Q: What does CCSD(T)//ωB97X-D3(BJ) give for the loss of NH₂ from SnCl₂(NH₂)₂ to give SnCl₂(NH₂) in the gas phase (remark: not checked against measurements)?
A: The BDE at 0 K is 3.12 eV.

Q: What does B2GP-PLYP-D3(BJ)//ωB97X-D3(BJ) give for the gas-phase dissociation Hf(vinyl)(OMe)3 → Hf(OMe)3 + C2H3 (remark: not checked against measurements)?
A: The BDE at 0 K is 3.77 eV.

Task: estimate the PBE0-D3(BJ)//ωB97X-D3(BJ) result for the gas-phase dissociation Cu(NEtMe) → Cu + NEtMe (remark: not checked against measurements).
Answer: BDE at 0 K 1.74 eV

Q: What does PBE0-D3(BJ)//ωB97X-D3(BJ) give for the gas-phase dissociation CHF2I → CHF2 + I (remark: not checked against measurements)?
A: The BDE at 0 K is 2.20 eV.

Q: What does CCSD(T)//ωB97X-D3(BJ) give for the gas-phase dissociation SiH2(SMe2) → SiH2 + Me2S (remark: not checked against measurements)?
A: The BDE at 0 K is 1.08 eV.

Q: What does CCSD(T)//ωB97X-D3(BJ) give for the loss of CO from RhI(CO)₂ to give RhI(CO) in the gas phase (remark: not checked against measurements; a ground state's spin is unsure)?
A: The BDE at 0 K is 2.02 eV.

Task: estimate the r²SCAN-D4//ωB97X-D3(BJ) result for the gas-phase dissociation CH2FCl → CH2F + Cl (remark: not checked against measurements).
Answer: BDE at 0 K 3.47 eV

Task: estimate the B2GP-PLYP-D3(BJ)//ωB97X-D3(BJ) result for the gas-phase dissociation Ga(NEt2)3 → Ga(NEt2)2 + NEt2 (remark: not checked against measurements).
Answer: BDE at 0 K 3.23 eV

Q: What does CCSD(T)//ωB97X-D3(BJ) give for the splitting of a free WF₃Cl molecule into neutral WF₂Cl and F fragments (remark: not checked against measurements; a ground state's spin is unsure)?
A: The BDE at 0 K is 5.14 eV.

Task: estimate the ωB97M-V//ωB97X-D3(BJ) result for the gas-phase dissociation Nb(NMe2)5 → Nb(NMe2)4 + NMe2 (remark: not checked against measurements).
Answer: BDE at 0 K 2.07 eV

Q: What does CCSD(T)//ωB97X-D3(BJ) give for the gas-phase dissociation PHCl2 → PHCl + Cl (remark: not checked against measurements)?
A: The BDE at 0 K is 3.27 eV.

Task: estimate the r²SCAN-D4//ωB97X-D3(BJ) result for the splitting of a free BH(PH₃) molecule into neutral B(PH₃) and H fragments (remark: not checked against measurements; a ground state's spin is unsure).
Answer: BDE at 0 K 4.14 eV

Task: estimate the r²SCAN-D4//ωB97X-D3(BJ) result for the gas-phase dissociation Si(OH)3(OEt) → Si(OH)2(OEt) + OH (remark: not checked against measurements).
Answer: BDE at 0 K 5.61 eV

Q: What does CCSD(T)//ωB97X-D3(BJ) give for the gas-phase dissociation SiH2(nBu) → SiH(nBu) + H (remark: not checked against measurements)?
A: The BDE at 0 K is 2.86 eV.

Task: estimate the CCSD(T)//ωB97X-D3(BJ) result for LuS → Lu + S (gas phase) (remark: not checked against measurements; includes a large, rough spin-orbit shift; an atom's spin-orbit lowering may be too small).
Answer: BDE at 0 K 5.04 eV

Q: What does PBE0-D3(BJ)//ωB97X-D3(BJ) give for the splitting of a free HfHF₃ molecule into neutral HfF₃ and H fragments (remark: not checked against measurements)?
A: The BDE at 0 K is 3.26 eV.

Q: What does PBE0-D3(BJ)//ωB97X-D3(BJ) give for Sr(OH) → Sr + OH (gas phase) (remark: not checked against measurements)?
A: The BDE at 0 K is 4.07 eV.

Q: What does ωB97M-V//ωB97X-D3(BJ) give for ZnS → Zn + S (gas phase) (remark: not checked against measurements)?
A: The BDE at 0 K is 1.33 eV.

Task: estimate the B2GP-PLYP-D3(BJ)//ωB97X-D3(BJ) result for the loss of H₂O from W(CO)₅(OH₂) to give W(CO)₅ in the gas phase (remark: not checked against measurements).
Answer: BDE at 0 K 0.97 eV

Task: estimate the B2GP-PLYP-D3(BJ)//ωB97X-D3(BJ) result for the gas-phase dissociation TaCpCl4 → TaCl4 + Cp (remark: not checked against measurements).
Answer: BDE at 0 K 3.20 eV

Q: What does r²SCAN-D4//ωB97X-D3(BJ) give for the splitting of a free RuClBr₃ molecule into neutral RuBr₃ and Cl fragments (remark: not checked against measurements)?
A: The BDE at 0 K is 2.70 eV.

Q: What does B2GP-PLYP-D3(BJ)//ωB97X-D3(BJ) give for the gas-phase dissociation HfCl3(OEt) → HfCl3 + OEt (remark: not checked against measurements; a structure keeps a stray imaginary mode)?
A: The BDE at 0 K is 5.50 eV.

Q: What does PBE0-D3(BJ)//ωB97X-D3(BJ) give for the splitting of a free WO₃ molecule into neutral WO₂ and O fragments (remark: not checked against measurements)?
A: The BDE at 0 K is 6.08 eV.

Q: What does CCSD(T)//ωB97X-D3(BJ) give for the loss of SiH₃ from Ge(SiH₃)₃ to give Ge(SiH₃)₂ in the gas phase (remark: not checked against measurements)?
A: The BDE at 0 K is 2.37 eV.